First-principles data

## oxygen interstitial in a-InGaZnO$_{4}$, charge -1, with O bonded to Ga at 1.97 Å, Ga at 2.06 Å, In at 2.23 Å
r2SCAN meta-GGA results
remark: a learned potential made the glass
q$_{Bader}$ of that O: -1.15 e